Calculated properties

gaseous Sn(C12H28NP2SeTe)2 (C12H28NP2SeTe has SMILES CC(C)P(=[Se])(N=P([Te-])(C(C)C)C(C)C)C(C)C) (from the P21/c crystal, 4 f.u. per primitive cell) was studied in rev-vdW-DF2, where its electric dipole moment equals 2.40 D, its average length of the Sn–Se bonds equals 2.988 Å and its average length of the Sn–Te bonds equals 2.936 Å.
Within ωB97X-D3(BJ), gaseous MoO2(CH3O)2 is found to have an electric dipole moment of 3.34 D.
Within ωB97X-D3(BJ), gaseous MoH(cyclo[NSiH2NHSiH2])Cp2 is found to have an electric dipole moment of 3.28 D.
gaseous TiC10F3H15, the monomer of Ti2(C5Me5)2F6 (from the crystal with space group P21/c, 6 formula units per primitive cell) was studied in rev-vdW-DF2, where its electric dipole moment equals 4.61 D.
Within rev-vdW-DF2, gaseous In2(C7H16NO2)2(Me)4 (C7H16NO2 has SMILES COCCNCC(C)(C)[O-]) (from the crystal with space group P-1, 2 formula units per primitive cell, hypothetical packing copied from the Al analogue) is found to have an electric dipole moment of 0.59 D, an average length of the In–O bonds of 2.231 Å, an average length of the In–C bonds of 2.180 Å and an average length of the In–N bonds of 2.560 Å.
Within rev-vdW-DF2, gaseous Ti(OCH2tBu)2(C6H6NO)2 (C6H6NO has SMILES [O-]Cc1ccccn1) (from the crystal with space group Cc, 2 formula units per primitive cell) is found to have an electric dipole moment of 8.10 D, an average length of the Ti–O bonds of 1.886 Å and an average length of the Ti–N bonds of 2.271 Å.
gaseous Li2(hmds)2(C5H10O)2 (C5H10O has SMILES C1CCOCC1) (from the crystal with space group P21/c, 4 formula units per primitive cell) was studied in rev-vdW-DF2, where its electric dipole moment equals 0.01 D, its average length of the Li–O bonds equals 1.931 Å, its mean ligand-bridged Li–Li distance equals 2.409 Å and its average length of the Li–N bonds equals 2.014 Å.
Within ωB97M-V without VV10//ωB97X-D3(BJ), gaseous ScEt2(NH2) (name: amidodiethylscandium) is found to have an electric dipole moment of 1.42 D.
gaseous RhO(hfac)(CO)2 (hfac: hexafluoroacetylacetonate) was studied in ωB97X-D3(BJ) (remark: a species has a lower, rearranged form), where its electric dipole moment equals 1.47 D.
Within ωB97X-D3(BJ), gaseous RuH(N(SiH3)2)(chd)(CO)2 (chd: 1,3-cyclohexadiene) (remark: a species has a lower, rearranged form) is found to have an electric dipole moment of 3.64 D.
Within ωB97X-D3(BJ), gaseous Ir(hfac)(NH2)2(CO) (hfac: hexafluoroacetylacetonate) is found to have an electric dipole moment of 2.61 D.
Within rev-vdW-DF2, gaseous FeC4H9N2O2S, the monomer of Fe2(StBu)2(NO)4 (from the crystal with space group C2/m, 1 formula unit per primitive cell) is found to have an electric dipole moment of 2.28 D and a lowest harmonic vibrational frequency of 42 cm⁻¹.
gaseous Al(iPr-amd)(C2H5)2 (iPr-amd: N,N'-diisopropylacetamidinate) was studied in ωB97X-D3(BJ), where its electric dipole moment equals 3.73 D.
gaseous Ti(C8H14NO2)2(OtBu)2 (C8H14NO2 has SMILES CC1(C)COC(C(C)(C)[O-])=N1) (from the crystal with space group P21/c, 4 formula units per primitive cell, hypothetical packing copied from the Zr analogue, an ordered model of a disordered crystal) was studied in rev-vdW-DF2, where its electric dipole moment equals 4.10 D, its average length of the Ti–O bonds equals 1.890 Å and its average length of the Ti–N bonds equals 2.335 Å.
gaseous Er(bipy)(C6H9O2)3 (C6H9O2 has SMILES CCC(=O)C=C(C)[O-]) (from the P21/c crystal, 4 f.u. per primitive cell) was studied in rev-vdW-DF2, where its electric dipole moment equals 6.09 D, its average length of the Er–O bonds equals 2.288 Å and its average length of the Er–N bonds equals 2.553 Å.
Within ωB97X-D3(BJ), gaseous PtH2(CH3)Cp is found to have an electric dipole moment of 1.70 D.
Within rev-vdW-DF2, gaseous Pb(C9H16NS2)2 (C9H16NS2 has SMILES CCN(C(=S)[S-])C1CCCCC1) (from the P-1 crystal, 2 f.u. per primitive cell) is found to have an electric dipole moment of 5.25 D, a lowest harmonic vibrational frequency of 13 cm⁻¹ and an average length of the Pb–S bonds of 2.790 Å.
gaseous Al2(C7H16NO)2(tBu)4 (C7H16NO has SMILES CC(C)(C)NCCC[O-]) (from the crystal with space group C2/c, 4 formula units per primitive cell, hypothetical packing copied from the Ga analogue, an ordered model of a disordered crystal) was studied in rev-vdW-DF2, where its electric dipole moment equals 1.51 D, its average length of the Al–O bonds equals 1.874 Å and its average length of the Al–C bonds equals 2.020 Å.
Within rev-vdW-DF2, gaseous Al3(C6H18PSi2)3H6 (C6H18PSi2 has SMILES C[Si](C)(C)[P-][Si](C)(C)C) (from the crystal with space group P63) is found to have an electric dipole moment of 0.81 D, a lowest harmonic vibrational frequency of 24 cm⁻¹ and an average length of the Al–P bonds of 2.424 Å.
Within rev-vdW-DF2, gaseous Fe(C6H6O)(CO)3 (C6H6O has SMILES C=c1ccoc1=C) (from the P2/c crystal, 4 f.u. per primitive cell) is found to have an electric dipole moment of 3.38 D, a lowest harmonic vibrational frequency of 48 cm⁻¹ and an average length of the Fe–C bonds of 1.960 Å.
Within ωB97X-D3(BJ), gaseous AlH(SiHClCH3)(CH3) is found to have an electric dipole moment of 2.31 D.
gaseous Zr((CH3)3CNH)Cl3 was studied in ωB97X-D3(BJ), where its electric dipole moment equals 3.98 D.
Within ωB97X-D3(BJ), gaseous Ru(SiH2Cl)(cod)Cl(CO)2 (cod: 1,5-cyclooctadiene) is found to have an electric dipole moment of 7.53 D.
Within ωB97X-D3(BJ), gaseous Nb(SiHCl2)I4 is found to have an electric dipole moment of 0.92 D.
gaseous C7H20BNOSi (SMILES [BH3-][N+]1([Si](C)(C)C)CCOCC1) (from the crystal with space group P21/c, 4 formula units per primitive cell) was studied in rev-vdW-DF2, where its electric dipole moment equals 3.89 D, its lowest harmonic vibrational frequency equals 69 cm⁻¹, its average length of the B–N bonds equals 1.648 Å, its average length of the Si–C bonds equals 1.873 Å and its average length of the Si–N bonds equals 1.856 Å.
gaseous MoH(SiH3NC(CH3)3)((CH3)3CN)(N(CH3)2)2 was studied in ωB97X-D3(BJ), where its electric dipole moment equals 5.48 D.
Within ωB97X-D3(BJ), gaseous WH(CH3S)Cp2 is found to have an electric dipole moment of 3.98 D.
gaseous Mo(CH3O)2Cl3 was studied in ωB97X-D3(BJ), where its electric dipole moment equals 4.25 D.
gaseous In2(C8H5F3NO)2(OtBu)4 (C8H5F3NO has SMILES [O-]C(=Cc1ccccn1)C(F)(F)F) (from a hypothetical P21/c polymorph, 4 formula units per primitive cell, isotypic with the Al analogue) was studied in rev-vdW-DF2, where its electric dipole moment equals 5.47 D, its average length of the In–O bonds equals 2.130 Å and its average length of the In–N bonds equals 2.271 Å.
gaseous InFI2 was studied in ωB97X-D3(BJ), where its electric dipole moment equals 1.93 D.
Within ωB97M-V without VV10//ωB97X-D3(BJ), gaseous SbCl3(PMe3) (name: trichloro(trimethylphosphine)antimony) is found to have an electric dipole moment of 5.30 D.
Within ωB97M-V without VV10//ωB97X-D3(BJ), gaseous Sc(NMe2)3 (name: tris(dimethylamido)scandium) is found to have an electric dipole moment of 0.01 D.